Simulation summary

a mean-field microkinetic model on optB88-vdW//rev-vdW-DF2 (worse than guessing on published processes) predicts that Ru thermal ALD on Ru(10-15) with RuO4 as the precursor and NH3 as the co-reactant (doses: 10 Pa for 2 s then 100 Pa for 10 s, with 5 s purges) (remark: this model missed its lab check; every site acts as a step edge in the model; no growth of Ru, with solid RuO2 favoured; that may be false, as this functional puts deposition too far uphill) has a net Ru growth per cycle (200 °C) of 0.020 atoms/nm².